Calculated properties

[GAM] Al5P2AsSb2 (R3m, rhombohedral), (11-20)-oriented surface, 4.1-Å-thick slab: ionization potential = 5.43 eV
[HSE06] Cu2HgSiSe2Te2 (Fmm2), (110) surface, 5.9 Å film (remark: doubtful: this k-mesh is coarse for a metal): ionization potential = 5.71 eV